Computed values

| crystal | space group | system | method | remark | result | experiment |
|---|---|---|---|---|---|---|
| zirconium tantalum carbide (ZrTaC2) | #123 | (110) surface plane, 4.6 Å thin film | PBEsol | - | near-Fermi-level density of states (DOS, window half-width ≈ 0.2 eV) 0.307 states/eV per atom | - |
| Nb2CN | R-3m | (11-20) surface, 7.8 Å film | PBE | - | workfunction 3.73 eV | - |
| ordered Mg0.5Zn0.5O | - | (11-20)-oriented film, film thickness ~8 Å, {110}-oriented with respect to the parent cubic axes, Sn in place of the outermost Mg | PBEsol | - | E_vac − E_CBM 3.50 eV | - |
| tetragonal SiS2(110) surface | #122 | 13.6 Å thin film | PBE | doubtful: it includes the strain energy of another functional's geometry | surface energy γ 0.59 J/m² | - |
| Hg4Zn2Se2STe3 | #6 | - | PBEsol | - | average distance from Se to its 4 nearest neighbors 2.624 Å; average distance from S to its 4 nearest neighbors 2.509 Å | - |
| palladium tantalum niobium sulfide (PdTaNbS6) | #8 | two-dimensional crystal, 1L | LDA | - | near-Fermi-level density of states (DOS, window half-width ≈ 0.2 eV) 0.161 states/eV per atom | - |
| indium aluminum antimonide (In5AlSb6) | #6 | neutral point defect V_Sb (site 3 of 6), 24-atom supercell, referenced to the pure elements | LDA | doubtful | E_form 2.32 eV | - |
| 1T-PtSSe | - | - | PET-OMAD-S (machine-learned potential) | doubtful: it includes the strain energy of another functional's geometry | formation energy per atom -0.41 eV per atom | - |
| LaHg2 | P6/mmm | - | PBEsol | - | unit-cell parameter a 5.009 Å; lattice constant c 3.481 Å | a = 4.948, c = 3.633 Å (AlB2 type, structure type tentative, X-ray diffraction) |
| ordered Sn0.125Si0.875 | #25 | neutral point defect V_Sn, Si-rich environment, 32 atoms per supercell | r2SCAN | doubtful: it includes the strain energy of another functional's geometry | E_form 3.66 eV | - |
| CSi7 | #8 | - | r2SCAN | - | V/N 17.3 Å³ per atom | - |
| tin zirconium fluoride (SnZrF6) | #13 | two-dimensional crystal, 1L | rev-vdW-DF2 | - | E_vac − E_CBM 2.25 eV | - |
| Ga3AlP2Sb2 | Cm | neutral Sb vacancy (next to 2 Al and 2 Ga), 32-atom cell | PBE | - | calculated energy gap between occupied and unoccupied states 0.000 eV | - |
| tungsten nitride (WN) | #186 | (10-10) surface plane, 7.6 Å thin film | LDA | - | workfunction 4.40 eV | WN (phase not stated): work function = 5 eV |
| ordered Hf0.5Zr0.5O2 | #115 | neutral point defect Zr_i, 24-atom supercell, referenced to the pure elements | LAK | doubtful: it includes the strain energy of another functional's geometry | E_form 4.79 eV | - |
| rubidium palladium telluride (Rb2Pd3Te4) | #70 | - | WC | doubtful: it includes the strain energy of another functional's geometry | formation energy per atom -0.59 eV per atom | - |